First-principles data

At the DFT-r2SCAN level, the (1 1 0) orthorhombic ZnGa2SnN4 surface (No. 36) shows an E_surf of 1.40 J m-2.
At the GW (G₀W₀@r2SCAN) level, rhombohedral LiLuO2 (No. 166) shows a calculated bandgap of 6.80 eV.
According to DFT-PBEsol, orthorhombic Pt3PbSn5 (No. 44) has a volume of 22.9 Å3/atom.
At the DFT-HSE06 level, ScTi3Sn7SbO16 (P1) shows a calculated bandgap of 1.94 eV.
At the DFT-r2SCAN level, orthorhombic Ba2PdH4 (No. 62) shows an ε_∞ (r2SCAN) of 6.29.
According to DFT-r2SCAN, zinc-blende CdS has a magnetization M of 0.00 Bohr magnetons per atom.
At the rev-vdW-DF2 level, orthorhombic BOI (No. 62) shows a magnetization M of 0.00 Bohr magnetons per atom.
At the DFT-r2SCAN level, trigonal Tl23Hg(P2O7)6 (No. 143) shows a formation enthalpy of -1.76 eV per atom.
According to HSE06+D3, monoclinic Ba3CaAs2F2 (No. 4) has a calculated direct band gap of 2.25 eV, a calculated energy gap including spin-orbit interaction of 2.15 eV, a density of 5.00 g/cm^3 and an energy relative to the most stable decomposition products of 29 meV per atom.
According to DFT-HSE06, monoclinic CsRbAl2Te4 (No. 15) has a calculated direct band gap of 2.86 eV and a calculated energy gap including spin-orbit interaction of 2.78 eV.
At the DFT-r2SCAN level, tetragonal Ba4Sn3O10 (No. 139) shows a modulus of rigidity of 76 GPa and an elastic modulus (E) of 191 GPa.
At the DFT-r2SCAN level, rhombohedral Ra4Te3 (No. 166) shows a calculated bandgap of 0.00 eV.
According to DFT-r2SCAN, the (1 1 0) orthorhombic In3GaN4 surface (No. 31) has an E_surf of 1.59 J m-2.
At the r2SCAN+rVV10 level, the (001) surface of Pb2MgZn7Sn2O8 (P1) shows an E_surf of 0.41 J m-2.
According to DFT-r2SCAN, orthorhombic Cu9Sn8 (No. 42) has a volume of 18.1 Å3/atom.
According to r2SCAN+D4, cubic Li3SbTe3 (No. 198) has a modulus of rigidity of 4 GPa and an elastic modulus (E) of 11 GPa.